ordered AlP0.5As0.5 (R3m, #160) by HSE06@PBE -> calculated band gap 2.05 eV
ordered Cd0.75Hg0.25S0.25Te0.75 (Pmm2, #25) by PET-OMat-S (machine-learned potential) -> shear modulus (Hill average) 13.69 GPa, Young's modulus (Hill average) 36.57 GPa
ordered Cd0.5Zn0.5Se (P3m1, #156) by PBEsol -> lattice constant a 4.129 Å, lattice constant c 6.838 Å, density 5.523 g/cm³, mean distance to the nearest neighbour 2.493 Å, shortest distance from Se to its first shell of neighbours 2.440 Å, longest distance from Se to its first shell of neighbours 2.627 Å
Sn5Li13 (P-3m1, #164), -1.6% [1-100] uniaxial strain by r²SCAN -> density of states within about 0.4 eV of the Fermi level 0.175 states/eV per atom, energy relative to the unstrained cell 1.028 meV/atom, uniaxial stress, positive in tension -1.091 GPa
TlCsClBr (P4mm, #99) by LDA -> energy of formation -1.59 eV per atom
Hg2Cd5S7 (R3m, #160) by r²SCAN (remark: doubtful: it includes the strain energy of another functional's geometry) -> energy of formation -0.62 eV per atom
Pu2C3-type yttrium sesquicarbide, +2.25% (001) biaxial strain by SevenNet-0 (machine-learned potential) -> energy relative to the unstrained cell 9.837 meV/atom, mean in-plane stress, positive in tension 4.859 GPa
Cd2Sn2S3Te (Pmmm), on the lattice of Pb2Sn2S3Te by BLYP -> density of states within about 0.2 eV of the Fermi level 0.195 states/eV per atom
Al3B5As8 (Pm, #6), P = 2 GPa by rev-vdW-DF2 -> density of states within about 0.4 eV of the Fermi level 0.195 states/eV per atom
ZnB4Sn (Pmmm), at 16 GPa by optB88-vdW -> volume 9.9 Å³ per atom
MoNbS3Se, 2D slab, ε_biax = +1% in plane by AM05 (remark: doubtful) -> work function 5.91 eV
ordered Mg0.5Zn0.5Se (P3m1, #156) by PBEsol -> bulk modulus 55 GPa